Computed values

Cu5CoSc6O13 (Amm2, no. 38)
functional: r2SCAN+U
density: 4.56 g/cm³
energy above competing phases: 39 meV/atom

Sc3AlN4 (R-3m, no. 166)
functional: HSE
calculated least direct gap: 2.65 eV

Ni3Pd5Te (C2/m), double counting: fixed, bands: pbesol, kelvin: 600
functional: PBEsol+DMFT at 600 K with a fixed double counting
magnetic ions' share of the states at the poorer edge of the gap by DMFT, taken as 0 if there is no gap or a wide band sets it: 0.00 %

(121)-oriented Ho2Rh3Ge5 surface (Ibam, no. 72)
functional: r²SCAN
work function: 3.53 eV

barium sulfate (BaSO4) (P-43m, no. 215)
functional: r²SCAN
net magnetic moment: 0.00 μB per atom

MnZrO3 (R3c, no. 161)
functional: HSE
calculated band gap: 4.54 eV

SrMn2Co2Al2Ge2 (P4mm, no. 99)
functional: revTPSS
remark: the magnetic order is undecided
largest atomic moment: 2.30 μB
magnetisation: 0.38 T
size of the spin polarisation at Fermi level: 35 %
lead of parallel spins over the best other order: 1 meV per magnetic atom

Hf3Ta2Al2Si (Cmcm, no. 63)
functional: r²SCAN
bulk modulus: 154 GPa

Cd2TeSe (P-4m2)
functional: r2SCAN+rVV10
density: 5.71 g/cm³
energy above competing phases: 10 meV/atom
cohesive energy: 2.58 eV/atom

MnFeGa2Rh4O12 (P-6m2, no. 187)
functional: r2SCAN+U
magnetisation with spins free to turn: 0.00 T
net moment per magnetic atom with spins free to turn: 0.00 μB

LaAgFe2O6 (R32, no. 155)
functional: r²SCAN
net magnetic moment: 0.79 μB per atom

ZnSi3P2 (I-4)
functional: HSE
bulk modulus in HSE06: 92 GPa
shear modulus in HSE06: 60 GPa
Young's modulus in HSE06: 149 GPa